Calculated properties

DFT (r2SCAN) run on D023 ZrAl3 (I4/mmm), (100) surface, 4.0 Å film finished: mean distance to the nearest neighbour = 2.705 Å, distance between the film's outermost nuclei = 3.053 Å, shortest distance between two atoms = 2.570 Å
DFT (PBE) run on tetragonal Al2CdO4 (I41/amd, no. 141), substitutional thallium on the cadmium site, 1 in every 4 substituted (remark: doubtful) finished: net spin moment of the cell = 0.367 μB, largest spin moment on one atom = 0.095 μB
DFT (PBEsol) run on tetragonal ordered Cd0.5Zn0.5Se (P-4m2, no. 115) finished: lattice constant a = 4.119 Å, lattice constant c = 5.905 Å
hybrid DFT (HSE06) run on n = 2 Ruddlesden–Popper Ti2Sr3O7, substitutional lanthanum on the strontium site (12-fold site), 1 in every 12 substituted (remark: doubtful) finished: net spin moment of the cell = 0.000 μB, largest spin moment on one atom = 0.000 μB
hybrid DFT (HSE06) run on monoclinic ZrO2, (0 1 0) slab, d_slab = 5.2 Å (remark: doubtful: the cell's symmetry or starting geometry may have kept it from a lower structure) finished: ionization energy = 4.73 eV
DFT (PBEsol) run on monoclinic ordered In0.8Al0.2P0.6Sb0.4 (Cm, no. 8), (0 1 0) slab, d_slab = 6.4 Å finished: mean distance to the nearest neighbour = 2.527 Å, distance between the film's outermost nuclei = 5.240 Å, shortest distance between two atoms = 2.328 Å
rev-vdW-DF2 run on trigonal ScGe2SbTe5 (P3m1, no. 156) finished: lattice constant a = 4.214 Å, lattice constant c = 17.06 Å
PBE+D3(BJ) run on HfNbSe4 (P2/m), sheet, 2 layers finished: cleavage energy = 0.57 J/m2
r²SCAN+D3(BJ)-ATM run on vacancy-ordered double perovskite PtCs2Br6 (Fm-3m, no. 225), (1 1 0) slab, d_slab = 15.0 Å finished: surface energy = 0.19 J/m2
Stillinger-Weber (force field) run on cubic ordered Zn0.25Hg0.75S (P-43m, no. 215) finished: volume = 23.8 Å³/atom
DFT (PBE) run on body-centered tetragonal Sn (I4/mmm, no. 139), (1 1 0) slab, d_slab = 20.1 Å finished: work function = 3.99 eV; vs experimental value: Sn (phase not stated): work function 4.4 eV (value at 0 K)
DFT (PBE) run on monoclinic ordered Ga0.5Al1.5NP (Pm, no. 6), substitutional antimony on the phosphorus site (next to 2 Al and 2 Ga), 1 in every 8 substituted finished: lattice constant a = 5.750 Å, lattice constant b = 3.522 Å, lattice constant c = 6.151 Å, mean distance from the doped site to its 4 nearest neighbours = 2.545 Å, change in volume per atom = 2.401 %